K2AcBiS4 (No. 10)
functional: r2SCAN-L
remark: doubtful
hole mass (harmonic mean over directions): 1.246 m_e

alpha-KrF$_{2}$, at p = 0.5 GPa
functional: r2SCAN+D3(BJ)
remark: doubtful
hole mass (harmonic mean over directions): 2.901 m_e

Ag$_{2}$ZnSiTe$_{4}$ (I$\bar{4}$2m, tetragonal)
functional: r2SCAN-L
hole mass (harmonic mean over directions): 0.173 m_e

wurtzite-derived Mg$_{2}$PN$_{3}$, biaxial ε$_{∥}$ = +1.2%, (100) plane
functional: DFT-PBEsol
hole mass (harmonic mean over directions): 1.173 m_e
energy relative to the unstrained cell: 2.611 meV/atom
mean in-plane stress, positive in tension: 3.374 GPa

C$_{6}$H$_{6}$N$_{4}$O$_{2}$ (P$\bar{1}$, triclinic)
functional: rVV10
remark: doubtful
hole mass (harmonic mean over directions): 4.419 m_e

Li$_{2}$CdSTe (P3m1, trigonal)
functional: DFT-r2SCAN
hole mass (harmonic mean over directions): 0.380 m_e

C$_{26}$H$_{12}$S$_{8}$ (P$\bar{1}$, triclinic), at p = 2 GPa
functional: HSE06+D3(BJ)
remark: doubtful
hole mass (harmonic mean over directions): 0.813 m_e

GeSSe (P63mc)
functional: LAK
hole mass (harmonic mean over directions): 0.589 m_e

karrooite (MgTi2O5) (Cmcm), +1.6% biaxial strain in the (010) plane, other dimensions held
functional: DFT-PBEsol
remark: doubtful
hole mass (harmonic mean over directions): 1.096 m_e

C4H10Cl2N10Zn (C2/c), at 12 GPa
functional: DFT-r2SCAN
remark: doubtful
hole mass (harmonic mean over directions): 3.022 m_e

Na$_{2}$YLaO$_{4}$ (P2/m, monoclinic)
functional: DFT (LDA)
hole mass (harmonic mean over directions): 1.304 m_e

CGa$_{4}$Cl$_{6}$O (R3m, rhombohedral)
functional: rev-vdW-DF2
hole mass (harmonic mean over directions): 1.129 m_e

SnPt$_{3}$S$_{8}$ (C2/m, monoclinic)
functional: rev-vdW-DF2
hole mass (harmonic mean over directions): 0.747 m_e

ordered Cs$_{0.25}$K$_{0.25}$Na$_{0.5}$MgBi (I4mm, tetragonal)
functional: DFT-r2SCAN
remark: doubtful
hole mass (harmonic mean over directions): 0.452 m_e

Ag5Se2Cl (C2/m), +2.4% biaxial strain in the (001) plane
functional: DFT-r2SCAN
hole mass (harmonic mean over directions): 0.713 m_e
energy relative to the unstrained cell: 6.069 meV/atom
mean in-plane stress, positive in tension: 1.907 GPa

MgCd$_{2}$Cl$_{6}$ (C2/m, monoclinic)
functional: rVV10
hole mass (harmonic mean over directions): 1.700 m_e
shear modulus (Hill average): 11.29 GPa
Young's modulus (Hill average): 29.38 GPa
Poisson's ratio (Hill average): 0.301